Calculated properties

formula, system, method, remark, participation of the named motion in the band [%]
bare Ir(111) surface, "band of the wag of CH2 bonded to C and Ir (mixed with the rock of CH3 bonded to C; one mode per cell) at the reacting site before the step Et* + H* → C2H6 (earlier: C2H6 dissociates at a bond to H), 1.0 nm² cell", r²SCAN+rVV10, -, 63
pristine α-Al2O3(0001), "band of the Al-O stretch of O bonded to three Al and Hf (mixed with the motion of the slab's own bonds; antisymmetric Al-O stretch of O bonded to two Al and Hf; one mode per cell) at the reacting site before the step HfCl3* → HfCl2* + Cl* (earlier: HfCl4 dissociates at its bond to Cl), 1.4 nm² cell", r²SCAN+rVV10, "other bonds also changed, which the equation doesn't show; less sure, as it couples to atoms that were held", 43